Computed values

Within r2SCAN+rVV10 shifted to the HSE06 gap, La2NiSiI2 (P3m1) is found to have a calculated optical absorption onset relative to E_g of 0.31 eV, a photon energy at which the direct absorption coefficient reaches 10 μm⁻¹ of 1.09 eV, a direct optical absorption coefficient α at λ = 589 nm of 31 per μm and a theoretical maximum power conversion efficiency of a 0.5 μm thick solar cell from direct absorption of 12.0 %.
Within r2SCAN+U shifted to the HSE06 gap, Sr10Mg2Fe3Mo5O30 (P-1, #2) is found to have a calculated optical absorption onset relative to E_g of 0.26 eV, a photon energy at which the direct absorption coefficient reaches 10 μm⁻¹ of 1.74 eV, a direct optical absorption coefficient α at λ = 589 nm of 1.5 per μm and a theoretical maximum power conversion efficiency of a 0.5 μm thick solar cell from direct absorption of 17.8 %.